Calculated properties

crystal, symmetry, case, functional, result
Sn2BiTaO6, R-3, -, PBE0@PBE, calculated min. direct gap 3.808 eV
InGaSSe, -, "sheet, +2% uniaxial strain along a shortest lattice vector", r²SCAN, calculated min. direct gap 1.666 eV
orthorhombic Al4PAs3, "Pmm2, #25", -, GGA-PBEsol, polycrystalline transverse sound velocity 3.474 km s⁻¹; Debye temperature ΘD from the average sound velocity 408.9 K
tetragonal TiLi2F6, "P42/mnm, #136", -4.5% biaxial strain in the (001) plane, GGA-PBEsol, calculated E_gap 4.6 eV
tetragonal NiHf2, "I4/mcm, #140", -, GGA-PBE, mean density of states in a window of roughly ±0.2 eV centred on EF 0.959 states/eV per atom
rhombohedral SnMnSe3, "R3, #146", spins ferromagnetic, GGA-PBEsol, mean density of states in a window of roughly ±0.2 eV centred on EF 0.410 states/eV per atom; electron spin polarization in an energy window around EF 12.24 %; largest single-site spin moment (m_max) 3.913 Bohr magnetons
hexagonal Ti2LaCsS6, "P-6m2, #187", -, GGA-PBEsol, atomic volume 21 Å³/atom
hexagonal CuCo, "P-6m2, #187", "+1.6% biaxial strain in the (10-10) plane, other dimensions held", WC, net magnetization 0.8 μB/atom